Calculated properties

| compound | case | method | Si-O distance (bond to the leaving group) [Å] | magnitude of the imaginary frequency [cm-1] |
|---|---|---|---|---|
| third transition state in the aqueous cleavage of the Si-O bond of Si(CH3)F2-OSiH3 (a cluster model of a low-k organosilicate) by HF with H3O⁺ | 3 further explicit waters, etchant at 1 mol/L, its parts already together, associative path; at this point: Si-O breaks | B3LYP-D4/C-PCM | 2.164 | 86 |